Computed values

At the rev-vdW-DF2 level, AsGe₂SbTe₅ (P3m1) (-0.8% uniaxial strain parallel to [11̄00]) shows a cell parameter a of 4.189 Å, a c-axis length of 16.92 Å, a ρ of 6.297 g cm⁻³, a mean distance to the closest neighbouring atom of 2.924 Å, a shortest Sb–neighbor distance in the first coordination shell of 2.995 Å and a maximum distance from Sb to its first-shell neighbors of 3.188 Å.

According to revPBE+D3(BJ), Mg2Sb (Fm-3m) has a N(E) within ~0.2 eV of E_F of 0.641 states/eV per atom and an average band velocity magnitude at E_F of 7.981 10⁵ m/s.

According to TPSS, BrClLi₆O₂ (P4/mmm) (ε_biax = +2% in the (001) plane, all other strains zero) (remark: doubtful) has a hole effective mass (harmonic mean over directions) of 1.206 mₑ.

At the rev-vdW-DF2 level, Ge₃Se₃SnTe (Pm) (applied [100]–[010] shear of +1.8%) (remark: doubtful: the gap is so narrow that the bands may be inverted) shows an electron effective mass of 0.26 mₑ.

At the GGA-PBE level, a two-dimensional crystal of NbS₂Se₂W (biaxial in-plane strain ε = -0.8%) (remark: doubtful) shows a WF of 5.35 eV.

At the PET-MAD-S 1.6 (machine-learned potential) level, FV₂ (Fmmm) (remark: without LO-TO splitting) shows an ω_max(Γ) of 545 1/cm.

According to PW91, NaLiV2Se4 (P2/m) (+1.5% uniaxial strain along [001]) has a N(E) within ~0.2 eV of E_F of 0.939 states/eV per atom, a spin polarization near E_F of 99.97 % and a max. atomic spin moment m_s of 2.165 Bohr magnetons.

At the r2SCAN meta-GGA level, MgSSe₃Zn₃ (Pm) (-1% isotropic strain within the (001) plane) shows an electron effective mass of 0.16 mₑ.

At the GGA-PBEsol level, BiSb (R3m) (+3% uniaxial strain parallel to [0001]) shows a lowest zone-centre optic mode frequency (negative when imaginary) of 96.21 1/cm.

At the DFT-LDA level, CoMnNi₂ (Pmmm) (keeping the MnCoPt₂ lattice) shows a calculated E_g of 0.00 eV.

At the MACE-MPA-0 (machine-learned potential) level, Cl₅Cr₂ (C2/c) shows a ΔH_f of -1.03 eV/atom.

According to rev-vdW-DF2, a sheet of GeSc2Te4 (+2.4% biaxial strain in its plane) has a calculated E_g of 0.00 eV.

At the GGA-PBEsol level, ordered W₀.₄Mo₀.₆ (R3̄m) (under 10 GPa) shows a N(E) within ~0.2 eV of E_F of 0.763 states/eV per atom.

According to rSCAN, HLiO₆Ta₂ (R3) has a hole effective mass (harmonic mean over directions) of 2.200 mₑ.

At the GGA-PBE level, S₃SeTeZn₅ (R3m) (-3.6% isotropic strain within the (0001) plane) shows a strain energy of 24.79 meV per atom and a mean biaxial stress (tension positive) of -4.951 GPa.

According to PET-OMat-S (machine-learned potential), ordered Zr₀.₂₅Ti₀.₇₅O₂ (C222) (+3% uniaxial strain parallel to [001]) has a volume of 12.5 Å³ per atom.

At the r2SCAN meta-GGA level, NaO₂W (R3̄m) shows a N(E) within ~0.2 eV of E_F of 0.208 states/eV per atom and an average band velocity magnitude at E_F of 7.262 10⁵ m/s.

According to LDA+U, O₆Pb₂SnTi (Pmm2) has a hole effective mass (harmonic mean over directions) of 0.584 mₑ.

According to SevenNet-l3i5 (machine-learned potential), O₆RuSr₂Ta (P4/mmm) has a G_Hill of 69.72 GPa, an aggregate Young's modulus Y (VRH) of 184.3 GPa, a C11 of 314.9 GPa, a C12 of 115.6 GPa, a C13 of 105.3 GPa and a C33 of 271.2 GPa.

According to HSE06 hybrid DFT, BN₂Sc (P3m1) (keeping the AlBN₂ lattice) has a calculated min. direct gap of 2.789 eV.

According to GGA-PBE, ordered PdSi₀.₂₅Ge₀.₇₅ (Pm) has an average distance from the Pd site to its 10 nearest neighbors of 2.748 Å.

According to r2SCAN meta-GGA, YCl3 (P63/m) (-0.8% uniaxial strain along [0001]) has a cell parameter a of 7.550 Å, a c-axis length of 3.924 Å, a ρ of 3.348 g cm⁻³, a mean distance to the closest neighbouring atom of 2.755 Å, a shortest Y–neighbor distance in the first coordination shell of 2.755 Å and a maximum distance from Y to its first-shell neighbors of 3.028 Å. As measured, unstrained YCl3 (C2/m) has a density of 2.67 g/cm³.

At the DFT-LDA level, WZ InP shows a K_0 of 72 GPa. In experiments on InP (F-43m), the bulk modulus is 72.5 GPa.

According to rev-vdW-DF2, ordered GeS₀.₂₅Se₀.₇₅ (Pm) (-0.5% uniaxial strain parallel to [001]) has a volume of 22.7 Å³ per atom.